DFT results

Formula & Symmetry & Case & Method & Remark & Result \\
\hline
Ge$_{3}$SiC & C2/m, monoclinic & N substituting for C (N$_{\mathrm{C}}$), site fraction 1/6 & DFT (PBEsol) & - & substitution energy -0.95 eV \\
NaAg$_{3}$ZrSe$_{4}$ & P-43m, cubic & - & BLYP & - & hole mass (harmonic mean over directions) 0.740 m_e; shear modulus (Hill average) 10.76 GPa; Young's modulus (Hill average) 28.00 GPa; elastic constant C11 41.90 GPa; elastic constant C12 14.36 GPa; elastic constant C44 9.11 GPa \\
Mg$_{2}$ScSn$_{3}$(010) slab & Cmmm, orthorhombic & 21.4 Å thin film & DFT (LDA) & - & density of states within about 0.2 eV of the Fermi level 0.464 states/eV per atom \\
Sr$_{2}$Fe$_{2}$OSe$_{2}$F$_{2}$ & I4/mmm, tetragonal & neutral Fe self-interstitial (Fe$_{\mathrm{i}}$), 36-atom host supercell & DFT (PBEsol) & doubtful: the cell isn't fully relaxed & density of states within about 0.4 eV of the Fermi level 0.494 states/eV per atom; spin polarisation near the Fermi level -10.44 %; net spin moment of the cell 26.96 μB; largest spin moment on one atom 3.184 μB \\
InAl$_{2}$NAs$_{2}$ & Cm, monoclinic & - & DFT (LDA) & doubtful: it includes the strain energy of another functional's geometry & formation energy -0.54 eV per atom \\
Na$_{2}$NiO$_{2}$ & Cmc2$_{1}$, orthorhombic & neutral Ni vacancy defect (Vac$_{\mathrm{Ni}}$), relative to the pure elements, supercell of 30 atoms & DFT (r2SCAN) & - & formation energy 2.82 eV \\
Sc3Hf4Zr4 & Immm & (001) surface, 17.4 Å film & DFT (r2SCAN) & - & work function 3.35 eV \\
LaYPdCu(110) slab & F-43m, cubic & 7.5 Å thin film & DFT (PBEsol) & - & surface energy 0.99 J/m² \\
Zr$_{2}$Ti$_{2}$BiSb(100) slab & I4mm, tetragonal & 7.9 Å thin film & DFT (r2SCAN) & - & surface energy 1.59 J/m² \\
CdIn2GeAs4 & I-42m & (100) surface, 9.0 Å film & hybrid DFT (HSE06) & - & ionization potential 5.16 eV \\
Th$_{2}$Fe$_{17}$H$_{3}$ & R-3m, rhombohedral & - & MS-PBEl & - & density of states within about 0.4 eV of the Fermi level 0.812 states/eV per atom; spin polarisation near the Fermi level -28.47 %; largest spin moment on one atom 2.620 μB \\
WMoSe$_{3}$Te & P-3m1, trigonal & Sb substituting for Te (Sb$_{\mathrm{Te}}$), site fraction 1/8 & rVV10 & - & computed widest gap near the Fermi level 0.574 eV; computed gap between filled and empty levels 0.000 eV \\
ScHfIrCo & F-43m, cubic & - & PET-OMat-S (machine-learned potential) & - & volume 16.6 Å³ per atom \\
NbSeBr$_{3}$ & P2/c, monoclinic & neutral Nb self-interstitial (Nb$_{\mathrm{i}}$), 40-atom host supercell & HSE06+D3(BJ) & - & computed widest gap near the Fermi level 0.955 eV; computed gap between filled and empty levels 0.955 eV; net spin moment of the cell 1 μB; largest spin moment on one atom 1.170 μB \\
Sc$_{6}$AlN$_{7}$ & R-3, rhombohedral & P substituting for N (P$_{\mathrm{N}}$) (next to 6 Sc), site fraction 1/14 & DFT (LDA) & doubtful: it includes the strain energy of another functional's geometry & substitution energy 4.37 eV \\
Fe4Pt3Pd & P4/mmm & neutral Fe vacancy, 32-atom cell, from the pure elements & DFT (r2SCAN) & doubtful: it includes the strain energy of another functional's geometry & formation energy 1.47 eV \\
La$_{2}$PtPd$_{2}$(001) slab & Immm, orthorhombic & 8.0 Å thin film & r2SCAN+rVV10 & - & density of states within about 0.2 eV of the Fermi level 0.720 states/eV per atom \\
V$_{2}$MoSe$_{6}$ & P-1, triclinic & Ta substituting for Mo (Ta$_{\mathrm{Mo}}$), site fraction 1/4 & rev-vdW-DF2 & doubtful: it includes the strain energy of another functional's geometry & substitution energy -0.76 eV \\
Y$_{5}$HfP$_{6}$(010) slab & C2/m, monoclinic & 5.9 Å thin film & r2SCAN+SOC & - & work function 3.25 eV \\
Pt3In2 & P63/mmc & Be substituting for Pt, 1 in 24 & DFT (r2SCAN) & - & lattice constant a 5.610 Å; lattice constant c 13.93 Å; mean distance from the doped site to its 11 nearest neighbours 2.867 Å; change in volume per atom 0.618 % \\
NbW$_{2}$Se$_{6}$ & Cm, monoclinic & - & vdW-DF2 & doubtful: it includes the strain energy of another functional's geometry & formation energy -0.39 eV per atom \\
MnCo2Al & P4/mmm & neutral Co vacancy, 32-atom cell, from the pure elements & DFT (PBEsol) & - & formation energy 1.83 eV \\
Ti$_{2}$FeIr(110) slab & Fm-3m, cubic & 4.3 Å thin film & DFT (PBEsol) & - & net magnetic moment 0.00 μB per atom \\
NiAs-type aluminum phosphide & P6$_{3}$/mmc, hexagonal & - & PET-OMat-S (machine-learned potential) & - & volume 16.2 Å³ per atom \\